DFT results

a-HfO2 (6.7 OH/nm²), (cyclopentadienyl)trimethoxohafnium adsorbed on a full inhibitor layer of aniline (bound by aniline + OH* → C6H6N* + H2O; 4.2 per nm²), 1.19 nm² cell
functional: r2SCAN+rVV10
remark: one patch of a glass that a learned potential made
d(Hf_mol···H_inh), shortest: 3.27 angstrom
elevation of the precursor's Hf above the highest non-hydrogen atom of the undisturbed layer: 1.4 angstrom
adsorbate net charge from Bader analysis: -0.02 e